DFT results

- ordered Si0.5Ge0.5 [F-43m], Ge primary knock-on atom (PKA), PKA bonded to 4 Si, 144-atom supercell, T = 0 K, recoil about 3° off [100] and 52° from the direction to a bonded neighbor, impact parameter 1.8 Å with the Si atom 4.2 Å ahead: r²SCAN molecular dynamics (remark: not checked against measurements; from the kinematics of one head-on collision with a free atom) kinematic threshold energy Eth of incident Xe ions for any lasting lattice damage 17.9 eV, threshold electron energy for any lasting knock-on damage 392 keV
- carbon [Fd-3m], C primary knock-on atom (PKA), T = 0 K, 184 atoms, CN = 4 (C), initial velocity along [-1 -0.48 0.9], 16° off the PKA→bonded neighbor vector, impact parameter b = 0.4 Å to C 1.5 Å ahead: r²SCAN molecular dynamics (remark: not checked against measurements; from the kinematics of one head-on collision with a free atom) kinematic threshold energy Eth of incident Xe ions for any lasting lattice damage 175 eV, threshold electron energy for any lasting knock-on damage 239 keV
- AlN [P63mc], recoiling N atom, wurtzite structure, bonded to 4 Al, 192-atom cell at 0 K, kicked along [-0.37 1 -0.63 0.32], 20° from pointing at a bonded neighbour, on a line that passes 0.7 Å from the Al atom 1.8 Å ahead: r²SCAN molecular dynamics (remark: not checked against measurements; from the kinematics of one head-on collision with a free atom) kinematic threshold energy Eth of incident Xe ions for any lasting lattice damage 107 eV, threshold electron energy for any lasting knock-on damage 200 keV
- Si [Fd-3m], recoiling Si atom, bonded to 4 Si, 144-atom cell at 0 K, kicked about 3° off [221], 19° from pointing at a bonded neighbour, on a line that passes 0.8 Å from the Si atom 2.2 Å ahead: r²SCAN molecular dynamics (remark: not checked against measurements; may be too low, as the damage wasn't relaxed; from the kinematics of one head-on collision with a free atom) kinematic threshold energy Eth of incident Xe ions for any lasting lattice damage 25.8 eV, threshold electron energy for any lasting knock-on damage 165 keV
- germanium [Fd-3m], Ge primary knock-on atom (PKA), T = 0 K, 144 atoms, CN = 4 (Ge), initial velocity along [-1 -0.48 0.9], 16° off the PKA→bonded neighbor vector, impact parameter b = 0.7 Å to Ge 2.4 Å ahead: r²SCAN molecular dynamics (remark: not checked against measurements; from the kinematics of one head-on collision with a free atom) kinematic threshold energy Eth of incident Xe ions for any lasting lattice damage 13.6 eV, threshold electron energy for any lasting knock-on damage 316 keV
- carborundum [P63mc], Si primary knock-on atom (PKA), 4H structure, 0 K, supercell of 192 atoms, struck atom 4-fold coordinated by C on one of the symmetry-distinct sites, initial velocity ≈3° from [10-10] and 17° from the line to a bonded atom, aimed 0.5 Å wide of the C atom 1.8 Å down the path: r²SCAN molecular dynamics (remark: not checked against measurements; from the kinematics of one head-on collision with a free atom) kinematic threshold energy Eth of incident Xe ions for any lasting lattice damage 40.8 eV, threshold electron energy for any lasting knock-on damage 245 keV
- hafnium dioxide, O primary knock-on atom (PKA), monoclinic baddeleyite structure, axes a < b < c, β = 99°, bonded to 4 Hf, 192-atom cell at 0 K, kicked along [0.99 -1 -0.94], 71° from pointing at a bonded neighbour, on a line that passes 0.1 Å from the O atom 3.6 Å ahead: r²SCAN molecular dynamics (remark: this method missed its lab check in oxides; may be off, as a trajectory didn't conserve energy well; from the kinematics of one head-on collision with a free atom) kinematic threshold energy Eth of incident Xe ions for any lasting lattice damage 35.4 eV, threshold electron energy for any lasting knock-on damage 91.7 keV
- magnesia [Fm-3m], Mg primary knock-on atom (PKA), PKA bonded to 6 O, 184-atom supercell, T = 0 K, recoil about 3° off [100] and 3° from the direction to a bonded neighbor, impact parameter 0.1 Å with the O atom 2.1 Å ahead: r²SCAN molecular dynamics (remark: this method missed its lab check in oxides; from the kinematics of one head-on collision with a free atom) kinematic threshold energy Eth of incident Xe ions for any lasting lattice damage 212 eV, threshold electron energy for any lasting knock-on damage 726 keV
- gallium(III) arsenide [F-43m], As primary knock-on atom (PKA), PKA bonded to 4 Ga, 144-atom supercell, T = 0 K, recoil about 3° off [100] and 52° from the direction to a bonded neighbor, impact parameter 1.9 Å with the Ga atom 4.3 Å ahead: r²SCAN molecular dynamics (remark: not checked against measurements; from the kinematics of one head-on collision with a free atom) kinematic threshold energy Eth of incident Xe ions for any lasting lattice damage 13.5 eV, threshold electron energy for any lasting knock-on damage 324 keV